We ran hybrid DFT (HSE06) on cubic Mg3AuN (space group Pm-3m) and found that its bulk modulus is 90 GPa.
When monoclinic CdThBr6 (space group C2/m) is calculated with optB86b-vdW (remark: doubtful: it includes the strain energy of another functional's geometry), the ΔE_f is -1.65 eV atom⁻¹.
We ran DFT (r2SCAN) on BeZn3S2Se2 (space group R3m) and found that its lowest zone-center optical phonon frequency (negative if imaginary) is 50.67 1/cm, its average ε_∞ is 5.720, its orientationally averaged refractive index in the long-wavelength limit is 2.392 and its refractive index difference n_e − n_o is 0.015.
We ran PET-OMat-S (machine-learned potential) on hexagonal Ti2GeN (space group P63/mmc) and found that its bulk modulus is 159 GPa.